Calculated properties

According to optB88-vdW//rev-vdW-DF2, the reaction Ni(CH2CHCH2)2(g) + 3 Al(CH3)3(g) → NiAl(s) + 2 Al(CH2CHCH2)(CH3)2(g) + 5/4 C2H4(g) + 5/2 CH4(g) (remark: this method missed its lab check, putting depositions too far uphill) has an electronic reaction energy of -2.36 eV, a reaction free energy with each gas at 1 bar (200 °C) of -2.92 eV, a reaction free energy with each gas at 1 bar (300 °C) of -3.04 eV and a reaction free energy with each gas at 1 bar (400 °C) of -3.17 eV.

At the r2SCAN level, an O atom (bonded to 2 Ga and 1 Zn; 3.20 Å from the defect) (the lower in coupling of 2 such) at an O vacancy (charge +2; the missing O was bonded to 3 Ga; nearest metals Ga at 1.9 Å, Ga at 1.9 Å, Ga at 2.1 Å, Ga at 3.2 Å and Zn at 3.5 Å) in non-crystalline Ga-Zn oxide of metal composition Ga:Zn = 2:1 (remark: such values missed their lab check; a learned potential made the glass; includes a lasting rearrangement of the glass; the sign means little, as η is near 1) shows a quadrupole coupling C_Q of ¹⁷O of -5.46 MHz and a field-gradient asymmetry η of 0.92.

At the RPBE//rev-vdW-DF2 level, AlCpI2 adsorbed on Al/Cu-terminated η2-CuAl(001) (axes b < c < a) (remark: the same calculation in rev-vdW-DF2 missed its lab check on binding energies; an adsorbate's ring lies on the surface, and has nearly left its metal) shows a harmonic free energy of adsorption at 10 Pa (200 °C) of 0.45 eV, a harmonic free energy of adsorption at 10 Pa (300 °C) of 0.76 eV and a harmonic free energy of adsorption at 10 Pa (400 °C) of 1.07 eV.

At the rev-vdW-DF2 on r2SCAN+rVV10 geometries level, the reaction Ca-O + H2 → Ca-H + H-O of one molecule with one Ca-O bond in CaMgSi2O6 (amorphous) (reaction at the bond whose TS lies lowest of those examined) (remark: barely checked against measurements; a learned potential made the glass; probably about 0.2 eV too low, to judge by coupled cluster on molecules; the search is unsure in glasses with a metal; the attacked bond doesn't fully break) shows an activation barrier (from the molecule's lowest state beside the bond) of 0.94 eV.

According to binary-encounter-Bethe (BEB) theory on G0W0 levels//ωB97X-D3(BJ), gaseous CaI2 (name: calcium diiodide) (remark: not checked against measurements) has an electron energy at the peak of the ionization cross section of 48 eV.

According to a mean-field microkinetic model on rev-vdW-DF2 (worse than guessing on published processes), thermal ALD of NiSi on Ni/Si-terminated NiSi(010) (axes b < a < c) from Ni(dmap)2, then SiHCl3, then H2 (doses: 10 Pa for 2 s then 100 Pa for 10 s then 100 Pa for 10 s, with 5 s purges, dmap: 1-dimethylamino-2-propoxide) (remark: this model missed its lab check; growth from the precursor alone may be false; the precursor already loosens a ligand as it lands; the model has no sink for the precursor's carbon, so any that stays limits growth; saturation is unsure, as dense layers rebuild the surface; unlimited, CVD-like growth from an endless supply of gas, off the film's composition, with solid C favoured) has a net Ni growth per cycle (200 °C) of 1.7 atoms/nm², a net Si growth per cycle (200 °C) of 0.67 atoms/nm², a net Ni growth per cycle (300 °C) of 7.8 atoms/nm², a net Si growth per cycle (300 °C) of 0.62 atoms/nm², a net Ni growth per cycle (400 °C) of 1800 atoms/nm² and a net Si growth per cycle (400 °C) of 2.2 atoms/nm².

At the transition-state theory on r2SCAN+rVV10 level, the reaction O-H* + (O)2Zr(NEtMe)2* → (O)3Zr(NEtMe)* + HNEtMe (later ligand exchange; following O-H* + Zr(NEtMe)4 → O-Zr(NEtMe)3* + HNEtMe and then O-H* + O-Zr(NEtMe)3* → (O)2Zr(NEtMe)2* + HNEtMe; the grafted Zr is bonded to four O of the surface) on hydroxylated monoclinic ZrO2(-111), with 4.5 bridging OH per nm² (1.33 nm² cell) (remark: this method missed its lab check on barriers; may be largely strain; the products lie above the transition state) shows a log10 of the rate constant of crossing the barrier in s⁻¹ (from an intermediate, 100 °C) of 4.4, a log10 of the rate constant of crossing the barrier in s⁻¹ (from an intermediate, 200 °C) of 6.1, a log10 of the rate constant of crossing the barrier in s⁻¹ (from an intermediate, 300 °C) of 7.2 and a log10 of the rate constant of crossing the barrier in s⁻¹ (from an intermediate, 400 °C) of 8.0.

At the r2SCAN+rVV10 level, Zn-doped polar orthorhombic Hf0.5Zr0.5O2 (Pca2₁) with Zn on 3.12% of cation sites and charge-compensating vacancies on 1.56% of O sites (Zr16Hf15ZnO63 SQS (one configuration), (001) film strained biaxially by -2%, collective polarization reversal, o-t-o path) shows a volume per cation site (at the transition state) of 32.57 Å³ and a calculated band gap (at the transition state) of 4.25 eV.

At the HSE06 level, a lanthanum atom occupying a zirconium lattice site (La_Zr) in ZrSiO4 (zirconium silicate) [I4_1/amd] (charge 0, spin 1/2, about C1 symmetry, nucleus: O with 1 Si at 1.65 Å and 1 Zr at 2.11 Å, with the most spin) (remark: the defect's images may have set the spin's place) shows a net p spin on the atom (in its PAW sphere) of 0.475 electrons.

According to r2SCAN+rVV10, Bi_6 on Mo(110)-(2×1)-O (0.5 ML, threefold hollow sites) (most stable configuration found, no reaction with the surface) (remark: this method missed its lab check; a larger cell may hold a lower, longer shape; the flat form isn't level) has a binding energy per atom against isolated adatoms (positive if bound) of -0.12 eV, a binding energy per atom against free atoms (positive if bound) of 2.80 eV, an energy to split into adsorbed clusters of 4 and 2 atoms of -0.01 eV and an energy to split into adsorbed clusters of 3 and 3 atoms of -0.41 eV.

At the PBE0-D3(BJ)/SMD//B3LYP-D4 level, aqueous Hf–N bond cleavage by HF and H3O⁺ in the Hf(OH)3-NHHf(OH)3 cluster model of an oxidized hafnium nitride surface (1 M pre-complexed etchant, +3 explicit H2O, new metal-ligand bond forms first) (remark: this method missed its lab check; the metal has fewer neighbors than in many solids, so may react far more easily than its film; the metal may hold too few waters; ωB97M-V's barriers on metals are below measured ones; forms with a further bridge, which can be much lower, were left out) shows a log10 of the Eyring rate per bond in s⁻¹ (25 °C, 1 mol/L of preassociated etchant) of 1.5.

At the r2SCAN+rVV10//rev-vdW-DF2 level, the reaction TiF4(g) + N2H4(g) → TiN(s) + 1/2 N2(g) + 4 HF(g) (remark: this method missed its lab check, putting depositions too far uphill) shows an electronic reaction energy of 1.81 eV, a reaction free energy with each gas at 1 bar (200 °C) of 0.12 eV, a reaction free energy with each gas at 1 bar (300 °C) of -0.18 eV and a reaction free energy with each gas at 1 bar (400 °C) of -0.49 eV.

According to ωB97X-D3(BJ), the gas-phase reaction Ru(C2H5)Cp(CO)2 + Si(NH2)4 → Ru(C2H5)(NH2)(CO)2 + Si(NH2)3(cyclo[CHCHCHCHCH]) (second reactant: a molecular model of an amino group; surface modeled: silicon nitride) (remark: another of the model's groups binds in the highest saddle, which may lie too low) has a transition-state entropy at 298 K and 1 bar (relative to the separated reactants, singlet path, step 1 of 2) of -219.3 J/(mol K) and a zero-point contribution to the transition-state enthalpy (relative to the separated reactants, singlet path, step 1 of 2) of 14.4 kJ/mol.

At the rev-vdW-DF2 level, SiBr3N(CH3)2* ⟶ SiBr2N(CH3)2* + Br* on the Si-terminated ZrSi2(021) surface (c < a < b) shows a Si-Br distance in the transition state (breaking bond) of 2.46 Å, a magnitude of the transition state's imaginary frequency (rigid slab) of 75 cm-1, a net Bader charge on the adsorbate in the transition state of -0.40 e and a zero-point correction to the forward barrier of -0.02 eV.

According to optB86b-vdW, a single SnSe2 sheet on a polar monolayer In2Te3 substrate of the α-In2Se3 structure type (2×2 on √3×√3 R30°, polar layer lattice-matched by strain and polarized toward SnSe2, contact on its tetrahedral side) (remark: not checked against measurements; rough, as the gap is nearly or fully closed) has a valence band maximum relative to the vacuum above of -5.381 eV and a conduction band minimum relative to the vacuum above of -5.465 eV.

According to r2SCAN on HSE06 geometries, the carbon-oxygen pair (C_B–O_N) in c-boron nitride (charge -1, spin 1/2, about Cs symmetry, nucleus: N with 4 B at 1.52 to 1.57 Å, 3.53 Å from the atom with the most spin, mean of 2 alike) (remark: in a test radical the isotropic part was over 25% off the all-electron value) has an isotropic ¹⁴N hyperfine coupling a of 6.64 MHz and an axial ¹⁴N hyperfine coupling b (A∥ = a + 2b) of 0.47 MHz.